{"formula": "In7GaAs8", "sg": "P2", "case": "As-site Si (Si(As)) (site 4 of 4), 1 in 16", "xc": "HSE06", "calculated largest eigenvalue gap in the neighborhood of the Fermi level [eV]": 0.422, "calculated energy of the lowest unoccupied state relative to the highest occupied state [eV]": 0.000}
{"formula": "InGa3Te2Se2", "sg": "R3m", "xc": "HSE06+D3(BJ)", "calculated largest eigenvalue gap in the neighborhood of the Fermi level [eV]": 0.911, "calculated energy of the lowest unoccupied state relative to the highest occupied state [eV]": 0.911}
{"formula": "wurtzite GaN", "sg": "P63mc", "lab value": "band gap = 3.42 eV (wurtzite, 300 K)", "xc": "PBEsol+D3(BJ)", "calculated largest eigenvalue gap in the neighborhood of the Fermi level [eV]": 1.941, "calculated energy of the lowest unoccupied state relative to the highest occupied state [eV]": 1.941}
{"formula": "Ba2AuP", "sg": "R3m", "case": "P-site As (As(P)), 1 in 7", "xc": "HSE06", "calculated largest eigenvalue gap in the neighborhood of the Fermi level [eV]": 1.340, "calculated energy of the lowest unoccupied state relative to the highest occupied state [eV]": 1.340}
{"formula": "HgZn3S3Se", "sg": "R3m", "case": "neutral Se vacancy (V(Se)), 32-atom cell", "xc": "r²SCAN", "calculated largest eigenvalue gap in the neighborhood of the Fermi level [eV]": 1.387, "calculated energy of the lowest unoccupied state relative to the highest occupied state [eV]": 1.387}
{"formula": "diamond (C)", "lab value": "band gap = 5.5 eV (diamond, 298 K)", "xc": "HSE06", "calculated largest eigenvalue gap in the neighborhood of the Fermi level [eV]": 5.314, "calculated energy of the lowest unoccupied state relative to the highest occupied state [eV]": 5.314}
{"formula": "Na2CoF2Cl2", "sg": "C2/m", "xc": "sX-LDA", "remark": "doubtful", "calculated largest eigenvalue gap in the neighborhood of the Fermi level [eV]": 5.717}
{"formula": "In3AlO6", "sg": "P-6m2", "case": "O-site Se (Se(O)) (next to 4 In), 1 in 18", "xc": "GGA-PBEsol", "calculated largest eigenvalue gap in the neighborhood of the Fermi level [eV]": 0.446, "calculated energy of the lowest unoccupied state relative to the highest occupied state [eV]": 0.446}
{"formula": "GaAl3P3Sb", "sg": "R3m", "case": "P-site As (As(P)), 8.33% As", "xc": "B3LYP", "calculated largest eigenvalue gap in the neighborhood of the Fermi level [eV]": 1.815, "calculated energy of the lowest unoccupied state relative to the highest occupied state [eV]": 1.815}
{"formula": "CaInCl3", "sg": "Cmcm", "case": "In-site Zn (Zn(In)), 1 in 6", "xc": "r²SCAN", "calculated largest eigenvalue gap in the neighborhood of the Fermi level [eV]": 1.407, "calculated energy of the lowest unoccupied state relative to the highest occupied state [eV]": 1.407}
{"formula": "β-cristobalite SiO2", "sg": "I-42d", "case": "Si-site Bi (Bi(Si)), 12.5% Bi", "lab value": "undoped SiO2 (amorphous, fused silica): band gap = 9.0 eV (298 K)", "xc": "HSE06", "calculated largest eigenvalue gap in the neighborhood of the Fermi level [eV]": 3.979, "calculated energy of the lowest unoccupied state relative to the highest occupied state [eV]": 1.596, "total spin moment ms of the cell [μ_B]": 1, "maximum spin magnetic moment on a single atom [μ_B]": 0.166}
{"formula": "rock-salt AgCl", "sg": "Fm-3m", "case": "Ag-site Hg (Hg(Ag)), 1 in 16", "lab value": "undoped AgCl (Fm-3m): band gap = 3.2 eV (298 K)", "xc": "HSE06", "calculated largest eigenvalue gap in the neighborhood of the Fermi level [eV]": 1.132, "calculated energy of the lowest unoccupied state relative to the highest occupied state [eV]": 0.000}
{"formula": "La3VAlS7", "sg": "P63", "case": "neutral Al antisite on the La site (Al(La)), 24-atom cell", "xc": "PBE0", "remark": "not the ground state", "calculated largest eigenvalue gap in the neighborhood of the Fermi level [eV]": 2.375, "calculated energy of the lowest unoccupied state relative to the highest occupied state [eV]": 2.375, "total spin moment ms of the cell [μ_B]": 6, "maximum spin magnetic moment on a single atom [μ_B]": 2.503}
{"formula": "BaMgH4", "sg": "Cmcm", "case": "Bi substituting for Mg, 1 in 8", "xc": "DD-RSH-CAM", "remark": "doubtful", "calculated largest eigenvalue gap in the neighborhood of the Fermi level [eV]": 1.686}
{"formula": "FrAg2CuSe2", "sg": "C2/m", "case": "neutral Ag vacancy (V(Ag)), 24-atom cell", "xc": "GGA-PBEsol", "calculated largest eigenvalue gap in the neighborhood of the Fermi level [eV]": 1.760, "calculated energy of the lowest unoccupied state relative to the highest occupied state [eV]": 0.000}
{"formula": "CdSbSe2I", "sg": "C2/m", "case": "neutral Cd antisite on the Sb site (Cd(Sb)), 30-atom cell", "xc": "HSE06", "calculated largest eigenvalue gap in the neighborhood of the Fermi level [eV]": 1.903, "calculated energy of the lowest unoccupied state relative to the highest occupied state [eV]": 0.000}